Computed values

r²SCAN gives the (100) facet of Zn2GeTe4 (space group I-4) an ionization potential of 5.0 eV.